Calculated properties

Crystal & Symmetry & Functional & Result \\
\hline
Nb$_{3}$Te & Pm-3n & r2SCAN & density of states within about 0.4 eV of the Fermi level 0.485 states/eV per atom; shear modulus (Hill average) 93.56 GPa; Young's modulus (Hill average) 238.3 GPa; elastic constant C11 322.4 GPa; elastic constant C12 102.1 GPa; elastic constant C44 83.88 GPa \\
Ni$_{2}$CoV$_{2}$Si$_{4}$ & P3m1 & mBEEF & density of states within about 0.4 eV of the Fermi level 0.545 states/eV per atom; spin polarisation near the Fermi level 16.85 %; largest spin moment on one atom 0.908 μB \\